Calculated properties

PBEsol run on GeSb2SeTe3, two-dimensional crystal, in-plane strain: -1.2%, biaxial finished: average nearest-neighbour interatomic distance = 2.902 Å, height difference Δz between the highest and lowest atoms = 10.76 Å, shortest center-to-vertex distance in the Se coordination polyhedron = 2.973 Å, longest Se bond length in the first coordination shell = 2.977 Å